Computed values

Formula  Space group  Case  Functional  Remark  Calculated band gap [eV]
Zn2AgB  R3m  -  HISS  -  0.00
Ti2PtAu  P4/mmm  -  HISS  -  0.00
Mg4TaNbN6  Cm  -  PBEsol+DMFT  -  3.44
Ti3Sn2S5Se5  P3m1  at 2 GPa  HSE12  doubtful  0.44
Ag2GeSeTe2  Cmc21  -  r2SCAN+SOC  -  0.15
GeSi6C  P3m1  (0001) in-plane biaxial strain of +1.5%  DFT (PBEsol)  -  0.00
InGaI6  C2  -  r2SCAN+D3(BJ)  -  1.48
TaNbCo3Cu  R3m  (0001) in-plane biaxial strain of +1.5%  HSE06 hybrid DFT  -  0.00